DFT results

Cu (Fm-3m, #225), Pb impurity on the (111) surface, unreconstructed, with the A step (close-packed, with a square microfacet), on the vicinal (557) surface with terraces 12.4 Å wide, one Pb per 7.6 Å of step, with Pb in place of a top-layer Cu atom in the terrace's middle / DFT (PBEsol) (remark: converged only to about 0.04 eV) / change in the work function from the clean surface's: -0.20 eV
Rh (Fm-3m, #225), adsorbed Cl* on the (111) facet, unreconstructed, with the B step (close-packed, with a triangular microfacet), on the vicinal (332) surface with terraces 12.3 Å wide, one Cl per 8.0 Å of step, with Cl in the terrace's middle, in an fcc hollow, bonded to 3 Rh of the terrace / DFT (PBEsol) (remark: converged only to about 0.04 eV) / change in the work function from the clean surface's: -0.03 eV
Co (Fm-3m, #225), In impurity on the (111) surface, unreconstructed, with the B step (close-packed, with a triangular microfacet), on the vicinal (332) surface with terraces 11.3 Å wide, one In per 7.3 Å of step, with In as an adatom on the terrace, in an fcc hollow / DFT (PBEsol) (remark: converged only to about 0.04 eV) / change in the work function from the clean surface's: -0.49 eV